Simulation summary

## PtAuSn3Sb3 in No. 2
r²SCAN results
magnetic moment: 0.0 μB per atom

## K4Au(N3)2Cl in No. 164
r2SCAN+rVV10 results
magnetic moment: 0.0 μB per atom